the Ag6Al (0001) surface (space group R-3, No. 148) (11.6-Å-thick slab) was studied in HSE06, where its density of states within about 0.2 eV of the Fermi level equals 0.299 states/eV per atom.

Within HSE06, the Pb2CdS3 (001) surface (space group Cmcm, No. 63) (11.7-Å-thick slab) is found to have a mean distance to the nearest neighbour of 2.655 Å, a distance between the film's outermost nuclei of 8.945 Å and a shortest distance between two atoms of 2.507 Å.

Within PBEsol, Au3Ag2Zn2 (space group C2/m) is found to have a density of states within about 0.2 eV of the Fermi level of 0.261 states/eV per atom, a shear modulus (Hill average) of 30.67 GPa, a Young's modulus (Hill average) of 85.64 GPa, a Poisson's ratio (Hill average) of 0.396, a longitudinal speed of sound in a polycrystal of 3.587 km/s and a transverse speed of sound in a polycrystal of 1.488 km/s.

A Sb-on-Te substitution in Ga2SeTe2 (space group Cm, No. 8) (1 of 14 replaced) was studied in SOGGA, where its substitution energy equals 1.01 eV.

Nb substituting for Sc in ScCuIn (space group P63/mmc) (1 in 12) was studied in HSE06, where its density of states within about 0.4 eV of the Fermi level equals 0.438 states/eV per atom.

A Cu-on-Sn substitution in SnGeTe3 (space group Ima2, No. 46) (1 of 6 replaced) was studied in r2SCAN, where its density of states within about 0.4 eV of the Fermi level equals 0.215 states/eV per atom.

Within r²SCAN+rVV10, Mg3NiO4 (space group Pm-3m, No. 221) is found to have a calculated widest gap near the Fermi level of 2.825 eV and a calculated gap between filled and empty levels of 2.825 eV.

Sn2Ge8S2TeSe7 (space group Pm, No. 6) was studied in r2SCAN (remark: doubtful: it includes the strain energy of another functional's geometry), where its formation energy equals -0.18 eV per atom.